DFT results

Migration of the B_C–V_C pair in 4H-silicon carbide (path: the lowest for long-range travel within one plane, charge +1) was studied in HSE06 (remark: a rival form or path lies close; not checked against measurements), where its lowest principal component of the activation elastic dipole tensor, transition state minus the orientation average of the ground state (positive if the crystal expands) equals -12.1 eV, its intermediate principal value of the saddle-point elastic dipole tensor relative to the orientation-averaged ground state (positive = expansive) equals -1.7 eV and its max. principal value of the migration dipole tensor, transition state minus orientational average of the ground state (> 0 for expansion) equals 23.9 eV.
An S atom (in CH3O3S; bonded to 3 O and C) of the adsorbed product of the step OH* + MeSO3H → O3SMe* + H2O on hydroxylated cubic bixbyite In2O3(111) (3.4 bridging OH/nm²) (coverage 0.56 per nm²) was studied in HSE06 ΔSCF on r2SCAN+rVV10 geometries (remark: its lab check passed, but had no case like this; the product may have lower forms), where its binding energy Eb of the sulfur 2p3/2 level with respect to the vacuum level of the surface without adsorbates (calibrated to one measured line) equals 173.50 eV.
The etch step (*Ge)(*GeH)2GeF + H2O(g) → (*Ge)(*GeH)GeF(OH) + *GeH2 (H2O breaking the Ge-Ge chain bond) on Ge(110) with a monolayer of H (one on each outermost Ge atom) (1.36 nm² cell) was studied in r2SCAN+rVV10, where its Ge-O distance at the transition state (a bond that the reaction forms) equals 1.91 Å, its Ge-H distance at the transition state (a bond that the reaction forms) equals 1.78 Å, its scissile O–H bond length in the transition structure equals 1.22 Å, its scissile Ge–Ge bond length in the transition-state geometry equals 3.35 Å and its lower-bound value of the transition structure's imaginary frequency equals 829 1/cm.
A Zn atom (bonded to 4 O at 1.93 to 2.10 Å) in amorphous InZnO_x (In/Zn = 5/1) (defect-free, quenched sample 2) was studied in r2SCAN with semicore states (remark: such values missed their lab check; a learned potential made the glass; the sign means little, as η is near 1), where its ⁶⁷Zn NMR quadrupolar coupling parameter C_Q equals 10.6 MHz.
the dissociative attachment of a free electron to SiHFBrI (gas phase, products SiHFI⁻ and Br) was studied in ωB97M-V//ωB97X-D3(BJ) (remark: not checked against measurements), where its 0 K thermochemical limit for the reaction equals 1.50 eV.
zb-GaN:Ca,Si with Ca on 16.7% and Si on 16.7% of cation sites (stress-free, one quasi-random Ga32Ca8Si8N48 cell) was studied in r2SCAN+rVV10 (remark: not checked against measurements), where its ΔE relative to wurtzite equals 34.2 meV per formula unit.
Within RPBE ΔSCF on r2SCAN+rVV10 geometries, a Mo atom (in ClMoO; bonded to O and Cl, and to 2 Ru of the surface) of reacted MoOCl4 (split into ClMoO (on Ru) and 3 × Cl (on Ru)) on bare Ru(0001) (coverage 0.99 per nm²) (remark: not checked against measurements; other products may be lower; less sure for a transition metal in a compound) is found to have a shift in molybdenum 3d5/2 binding energy, after addition of the substrate's work function before adsorption, from that of molybdenum bonded to O and 4 Cl in MoOCl4 vapour of -6.17 eV.
a single O-for-Cu substitution in the uppermost atomic plane of Cu(111) (O relaxes off the site) was studied in RPBE on rescaled rev-vdW-DF2 geometries (remark: the same calculation in rev-vdW-DF2 missed its lab check on pure metals), where its substitution energy of O for Cu (O referenced to gas-phase H2O minus H2, Cu to solid Cu) equals 1.97 eV and its solute segregation energy (zero at the corresponding site 4.1 Å deep, negative where this site is more stable) equals -0.92 eV.
Within LDA, Pca21-phase HfO2 with W on 12.5% and vacancies on 6.25% of the cation sites, the vacancies compensating the dopant charge (stress-free, one quasi-random Hf26W4O64 cell) (remark: not checked against measurements; uncertain, as one strain is very soft) is found to have a K_VRH of 165 GPa and a G_VRH of 92 GPa.
A substitutional manganese atom in silicon (charge -1, spin 2, about Cs symmetry, nucleus: Mn with 4 Si at 2.43 to 2.47 Å, part of the defect and with the most spin) was studied in HSE06 (remark: transition-metal guests' couplings missed their lab check; may be spin-contaminated; the orbital term is left out, and may be large), where its ⁵⁵Mn isotropic hyperfine coupling constant equals -46.8 MHz and its ⁵⁵Mn anisotropic hyperfine coupling b (A∥ = a + 2b) equals -11.2 MHz.
an isolated Co adatom at the B-type step (triangular microfacet) on Rh(111) was studied in transition-state theory on RPBE with PBEsol's prefactor (remark: the same calculation in r2SCAN+rVV10 missed its lab check on barriers), where its k_edge per path for hopping along the step foot (T = 25 °C) equals 2.6e+06 s⁻¹, its k_edge per path for hopping along the step foot (T = 100 °C) equals 4e+07 s⁻¹, its k_edge per path for hopping along the step foot (T = 250 °C) equals 8.8e+08 s⁻¹ and its k_edge per path for hopping along the step foot (T = 400 °C) equals 4.9e+09 s⁻¹.
Within LAK on r2SCAN geometries, an O atom (neighbours Ga at 1.86 Å (which has 4 O), Ga at 1.89 Å (3 O), Ga at 1.91 Å (5 O); 3.21 Å from the defect) at an O vacancy (charge +1; the missing O was bonded to 3 Ga; nearest metals Ga at 1.6 Å, Ga at 1.7 Å, Ga at 2.6 Å, Ga at 3.3 Å and Ga at 3.4 Å) in amorphous GaZnO_x (Ga/Zn = 5/1) (remark: not checked against measurements; a learned potential made the glass; the structure isn't a minimum in HSE06; this form is never the stable one in HSE06) is found to have a contact hyperfine parameter for O-17 of -19.8 MHz, a principal ¹⁷O hyperfine coupling constant of smallest magnitude of -10.9 MHz, a principal ¹⁷O HFCC (middle in magnitude) of -11.2 MHz and a principal value of A(¹⁷O) with the largest magnitude of -37.4 MHz.
Within harmonic transition-state theory on optB88-vdW//rev-vdW-DF2, the reaction Al(dmap)* → Al* + dmap* on Al/Ni-terminated NiAl(110) (dmap: 1-dimethylamino-2-propoxide) (remark: the same calculation in rev-vdW-DF2 missed its lab check on barriers; DFT didn't follow the whole path) is found to have a log10(kf/s⁻¹) at 200 °C of -5.3, a log10(kf/s⁻¹) at 300 °C of -2.2, a log10(kf/s⁻¹) at 400 °C of -0.1 and a log10 of the backward rate constant in site⁻¹ s⁻¹ at 300 °C and unit coverages of 8.2.
The initial uptake of MoCl5 after the inhibitor trimethoxy(propyl)silane (100 Pa; a layer with a one-molecule gap in each cell wherever it stays) on model native CuO_x surface (Cu2O(100), 5.6 bridge-bonded OH per nm²) relative to an amorphous SiO2 surface (4.1 OH per nm²) (precursor at 10 Pa) was studied in transition-state theory on HSE06-D3(BJ)//r2SCAN+rVV10 (no better than guessing on published processes) (remark: r2SCAN+rVV10 missed its lab check on sticking probabilities; first steps on ideal surfaces, not a film's selectivity; one patch of a glass that a learned potential made; the slab has a lower form; this approach missed its lab check on selectivity; uptake on SiO2 may be too low; uptake on oxidised Cu may be too high), where its log10 of the uptake rate on oxidised Cu over that on SiO2 at 250 °C equals 0.3, its log10 of the uptake rate on oxidised Cu over that on SiO2 at 400 °C equals 1.1 and its log10 of the uptake rate on oxidised Cu over that on SiO2 at 550 °C equals 1.6.
Within ωB97M-V/SMD//B3LYP-D4 with no outer waters, the reaction [Zn(H2O)6]²⁺ + C4H4O4²⁻ ⇌ [Zn(C4H4O4)(H2O)5] + H2O in aqueous solution (ligand, in any protonation state: succinate) (remark: this method missed its lab check; the method's mean absolute error on like measurements is 8.1 log units) is found to have a common logarithm of the equilibrium binding constant at 25 °C of 10.8 and a standard reaction Gibbs energy at 25 °C of -61.6 kJ/mol.
Within r2SCAN ΔSCF on r2SCAN+rVV10 geometries, a surface Si atom (bonded to H, Si and Ge, and to Cl of the adsorbate; level with the adsorbate-free surface's top heavy atom) beside reacted GeCl4 (split into Cl3Ge (on Ge) and Cl (on Si)) on Si0.5Ge0.5(100)-(2×1), with one H on each dimer atom (coverage 0.82 per nm²) (remark: its lab check passed, but had no case like this; one random arrangement of the alloy; other products may be lower) is found to have a binding energy Eb of the silicon 2p3/2 level with respect to the vacuum level of the surface without adsorbates (calibrated to one measured line) of 105.00 eV, a silicon 2p3/2 core-electron binding energy shift (ΔCEBE) from the same level in the substrate of 1.04 eV, a Si 2p3/2 initial-state shift vs. the substrate line of 0.55 eV and a final-state (screening) contribution to the Si 2p3/2 binding energy shift from the substrate line of 0.49 eV.